First-principles data

Formula	Space group	System	measured	Functional	Remark	Result
RbPO3	#19	-	-	an optimally tuned hybrid with spin-orbit coupling	-	calculated band gap Eg 9.48 eV
Mg3InN3	#162	-	-	r2SCAN	-	calculated band gap Eg 0.75 eV
MgV2O5	#63	-	-	r2SCAN	-	formation energy -2.73 eV/atom
Pd2HfO5	P2/m	-	-	r2SCAN	-	mass per unit volume 8.26 g cm⁻³; ΔE vs. competing phases 60 meV atom⁻¹; atomisation energy per atom 5.28 eV/atom; N(EF) 0.11 per eV per atom
Fe2Ga2VO8	#11	-	-	r²SCAN+U	-	atomic volume 11.3 Å^3/atom
As2Se3	#12	-	As2Se3 (amorphous): density = 4.62 g/cm³ (290 K)	r²SCAN+D4	-	mass per unit volume 5.18 g cm⁻³; ΔE vs. competing phases 40 meV atom⁻¹
GaSnF7	#2	-	-	r²SCAN+U+rVV10	-	magnetic moment per atom 0.00 Bohr magnetons per atom
Co2CuGe3	#14	-	-	r2SCAN	-	formation energy -0.01 eV/atom
TmFePt6	#123	-	-	r2SCAN	-	mass per unit volume 18.43 g cm⁻³; ΔE vs. competing phases 18 meV atom⁻¹; N(EF) 0.61 per eV per atom
Mn2Ti3N5	#166	-	-	r2SCAN	-	mass per unit volume 5.44 g cm⁻³; ΔE vs. competing phases 56 meV atom⁻¹; atomisation energy per atom 5.80 eV/atom; N(EF) 0.20 per eV per atom
ordered Hf0.75Ti0.25C	#221	-	-	linear response in r²SCAN	-	electron-phonon coupling constant λ (r2SCAN) 0.22
Y3SiH4	#123	(101) surface plane	-	r2SCAN	-	specific surface energy 0.98 J/m2
FeScTaO5	#2	-	-	r²SCAN+U	-	magnetic moment per atom 0.00 Bohr magnetons per atom
NaCu2Mg2CrV4O16	#12	-	-	r2SCAN	-	formation energy -2.29 eV/atom
Au2AgGa	P63/mmc	-	-	r2SCAN	-	formation energy -0.06 eV/atom
barium monoferrite (BaFe2S4)	#87	(100) surface plane	-	r2SCAN	-	E_vac − E_VBM 5.78 eV
Zr3O5Se	#166	-	-	HSE06	-	calculated minimum direct band gap 2.18 eV; calculated band gap including spin-orbit coupling 2.04 eV
Mn2GeVTe2	#63	-	-	r²SCAN+rVV10	-	formation energy -0.32 eV/atom
La3Mn2Os3O14	#5	-	-	r²SCAN+U	-	net magnetisation per magnetic atom with non-collinear spins allowed 0.00 μ_B
MgTe	#194	-	-	an optimally tuned hybrid (PBE-based, with a spin-orbit correction)	-	calculated difference between the minimum direct gap and the fundamental gap with the optimally tuned hybrid functional 0.00 eV
Pr5NiPb3	#193	-	-	r2SCAN	-	mass per unit volume 8.33 g cm⁻³; ΔE vs. competing phases 39 meV atom⁻¹; N(EF) 0.79 per eV per atom
Y2MnNi	#26	-	-	r2SCAN	not an altermagnet	maximum spin polarization of the current over all directions 0.00 %; maximum altermagnetic splitting ΔE_max 0.00 eV; mean altermagnetic band splitting 0.000 eV
NbFeC	#129	-	-	r2SCAN	-	magnetic moment per atom 0.00 Bohr magnetons per atom
Zn2Sc2S5	#166	-	-	r²SCAN+rVV10	-	formation energy -1.49 eV/atom
Al2O3	R-3m	(01-15) surface	Al2O3 (phase not stated): mean surface energy = 0.905 J/m² (face)	r2SCAN	-	specific surface energy 0.26 J/m2
NbWO4	#4	-	-	r2SCAN	-	largest local moment 0.25 μ_B; magnetization 0.00 T; energy of the lowest non-ferromagnetic order relative to the ferromagnetic state -19 meV per magnetic atom
GaVO3	#148	-	-	r²SCAN+U	-	bulk modulus 229 GPa
MnFeCo2Al4	#44	(001) surface plane	-	r2SCAN	-	specific surface energy 1.96 J/m2
Ag2Zn3SiAs4	#2	-	-	r²SCAN+rVV10	-	formation energy -0.11 eV/atom
BiCu2InTe4	#166	-	-	r²SCAN+rVV10	-	mass per unit volume 7.86 g cm⁻³; ΔE vs. competing phases 124 meV atom⁻¹; atomisation energy per atom 3.07 eV/atom; N(EF) 0.40 per eV per atom
CuFeSi2N4	#7	-	-	HSE06	-	calculated band gap Eg 1.99 eV
Nb2Mn3Be	#194	(10-12) surface plane	-	r2SCAN	-	workfunction 3.97 eV